Calculated properties

Formula & System & Functional & Effective coordination of Zr atoms & Mean bond length around Zr [Å] & Effective coordination of O atoms & Mean bond length around O [Å] \\
\hline
polar o-phase (Pca21) ZrO2 containing uncompensated O vacancies at a site concentration of 3.12% & stress-free, Zr32O62 cell & r2SCAN+rVV10 & 6.5 & 2.144 & 3.4 & 2.143 \\